[GGA-PBEsol] HgMgS2 (010) surface in #33, 8.1 Å film: IP = 6.2 eV
[r2SCAN+SOC] CaCd2 (10-10) surface in #194, 15.4 Å film: calculated energy band gap = 0.0 eV
[r²SCAN] Na2MnSiO4 in Pc, Li substituting for Na (site 1 of 2), 1 in 8: calculated largest gap near EF = 2.076 eV, calculated occupied-unoccupied gap = 2.076 eV
[r²SCAN] Mg2SiZn in #38: formation energy from the elements = -0.1 eV per atom
[PET-OMat-S (machine-learned potential)] Mg2BeCd3Te6 in P3m1: stiffness matrix element C44 = 12.17 GPa, Voigt-Reuss-Hill Poisson ratio ν_VRH = 0.338
[r2SCAN+D3(BJ)] MoReS3Te in Pm, sheet, 3 layers: average distance from each atom to its closest neighbor = 2.440 Å, thickness t measured between outermost atomic centres = 16.60 Å, mean interlayer d-spacing = 6.503 Å
[r2SCAN+SOC] Y2PTe in R-3m: mean density of states in a window of roughly ±0.4 eV centred on EF = 0.353 states/eV per atom
[r2SCAN+D3(BJ)] BeS2Zn in #33, antimony replacing zinc, 1 in 8: substitutional energy = 4.1 eV
[HSE] InGa3PAs3 in P1, Sn substituting for Ga (next to 3 As and 1 P), 1 in 12 (remark: doubtful): substitutional energy = 1.7 eV
[optB88-vdW] Mo6Ta5Zr in #12: mean density of states in a window of roughly ±0.4 eV centred on EF = 0.920 states/eV per atom
[HSEsol] Sc2Te3 (11-20) surface in #148, 14.1 Å film: calculated minimum vertical band gap = 1.185 eV
[r2SCAN+D3(BJ)] HfSe3Te3Zr2 in #8: average nearest-neighbor distance around Te (CN = 3) = 2.894 Å
[LDA] GeHf2 in #140, magnesium replacing germanium, 1 in 8: mean density of states in a window of roughly ±0.4 eV centred on EF = 0.591 states/eV per atom
[r²SCAN] Au6Zn8Ga in R-3: average volume per atom = 17 Å³ per atom
[rVV10] HfSi4Ti (110) surface in #22, 8.4 Å film: calculated energy band gap = 0.0 eV
[PET-MAD-S 1.6 (machine-learned potential)] C4Ge4Si3Sn5 in #8: formation energy from the elements = 0.4 eV per atom
[LDA] Pt2Ti, (010) slab, about 8 Å thick, with Ag for the outermost Pt: magnetization M = 0.1 μB/atom
[N12-SX] Ge3N4 in #141: calculated largest gap near EF = 3.601 eV, calculated occupied-unoccupied gap = 3.601 eV
[PET-OMat-S (machine-learned potential)] AlCoTi (10-10) surface in #189, 19.9 Å film: surface energy per unit area = 1.9 J m-2
[GGA-PBEsol] AlGeO5Y in #55, fluorine replacing oxygen (next to 2 Ge), 1 in 20 (remark: doubtful: the moment doesn't fit the electron count, so bands are partly filled on this k-mesh): total spin moment per cell = 0.559 Bohr magnetons, largest single-site spin moment (m_max) = 0.070 Bohr magnetons
[HSE] ZrTiSe2Te2, sheet (remark: doubtful): calculated largest gap near EF = 0.307 eV
[HSE12s] BaCaCdSb2 (100) surface in #36, 9.4 Å film: conduction band minimum below the vacuum level = 2.8 eV
[HSE] IrMo3Ta4 in #47, neutral tantalum vacancy (next to 2 Ir and 6 Mo), 32-atom cell: mean density of states in a window of roughly ±0.4 eV centred on EF = 0.494 states/eV per atom
[HISS] MgNbPd6 in #123, neutral magnesium on the niobium site, 32-atom cell: mean density of states in a window of roughly ±0.4 eV centred on EF = 0.382 states/eV per atom
[GGA-PBEsol] Mo2Se5Ta2Te3 in #156, neutral selenium vacancy (site 2 of 5), 36-atom cell, from the pure elements (remark: doubtful: it includes the strain energy of another functional's geometry): defect formation energy = 3.4 eV
[GFN1-xTB (tight binding)] MoNbS2Se2 in #25, neutral sulfur vacancy (next to 2 Mo and 1 Nb), 24-atom cell: mean density of states in a window of roughly ±0.4 eV centred on EF = 0.885 states/eV per atom
[HSEsol] Co3Si (101) surface in #140, 8.0 Å film: mean density of states in a window of roughly ±0.2 eV centred on EF = 0.185 states/eV per atom, spin polarisation in the vicinity of the Fermi level = 74.14 %, largest single-site spin moment (m_max) = 2.140 Bohr magnetons
[HSE] Ca2CuGe3Zn4 in #21, silicon replacing germanium (4-fold site), 1 in 9: substitutional energy = 0.2 eV
[r²SCAN] Co3Mn2Ni3 in #99, neutral nitrogen in an interstitial position, 32-atom cell: maximum atomic displacement in the host lattice = 0.120 Å
[LAK] Al4As4InP in #44, neutral hydrogen in an interstitial position, 50-atom cell, from the pure elements (remark: doubtful: it includes the strain energy of another functional's geometry): defect formation energy = 2.3 eV
[GGA-PBEsol] Zn2TiO4 in P4322, P substituting for Zn (4-fold site), 1 in 8: total spin moment per cell = 1 Bohr magnetons, largest single-site spin moment (m_max) = 0.278 Bohr magnetons
[r²SCAN] Al3Co2Zn in #123: calculated energy band gap = 0.0 eV